BiSb5S9, isolated sheet by PBE0@PBE => calculated E_g^dir 1.914 eV
rock-salt PbSe (Fm-3m), +1.6% uniaxial strain along [110] by GW (G₀W₀@PBE) => calculated E_g^dir 0.456 eV; vs experiment: unstrained PbSe (rocksalt, Fm-3m): smallest direct gap = 0.29 eV (300 K)
ScTlS2 (P63/mmc), +3.6% shear strain between [0001] and [1-100] by HSE => calculated E_g^dir 2.671 eV
Ge2N2O (Cmc2_1) by PBE+rVV10L => calculated E_g^dir 2.800 eV